CaY3MgInSe8 in Pmn21, (010) surface
functional: r2SCAN+rVV10
γ$_{surf}$: 0.6 J m⁻²

tetragonal W$_2$MoN$_3$ in P4/mmm, no. 123, (221) facet
functional: DFT-r2SCAN
γ$_{surf}$: 2.5 J m⁻²